{"formula": "Ag4TeSe2S3", "sg": "C2/m", "xc": "r²SCAN", "average distance from Se to its 6 nearest neighbors [Å]": 2.768, "average distance from S to its 6 nearest neighbors [Å]": 2.709}